[DFT (LDA)] Y₄AsSb₂Se [P2/m]: density of states within about 0.4 eV of the Fermi energy = 0.271 states/eV per atom
[AM05+SOC] NbMnBa₂O₆ [Fm3̄m], spin-restricted: density of states within about 0.4 eV of the Fermi energy = 0.598 states/eV per atom
[optB88-vdW] Ti2FeNi9 [P4/mmm]: density of states within about 0.4 eV of the Fermi energy = 0.589 states/eV per atom, electron spin polarization in an energy window around E_F = -23.14 %, largest local magnetic moment (spin contribution) = 3.011 μ_B
[HSE12+SOC] Ta₃Ti₂Si₄ [P2₁/c]: density of states within about 0.4 eV of the Fermi energy = 0.294 states/eV per atom